Computed values

Formula, System, Functional, Remark, E_vac − E_VBM(bulk) at the positive polar surface [eV], Bulk-based ionization potential (IP) of the negative polar face [eV]
"freestanding (001)-oriented HfO2 thin film 8 cation layers thick, cut from the ferroelectric orthorhombic Pca2_1 phase", "polar axis c, with 2 H2O taken up on each face and 1 × (H⁺ taken off on the positive face and H⁺ added on the negative face) per 26 Å² cell", HSE06 on r2SCAN+rVV10 geometries, this method missed its lab check; sensitive to the arrangement of H; the k-mesh can miss a band edge, 6.97, 5.88
a free-standing (101) film of 5 cation layers cut from polar orthorhombic (Pca21) Hf0.5Zr0.5O2, "polar axis c, Hf and Zr in alternate planes, bare", one-shot HSE06 on r2SCAN+rVV10 orbitals and geometries, this method missed its lab check; it may have no barrier to the lower form; only metastable; the k-mesh can miss a band edge, 6.99, 8.02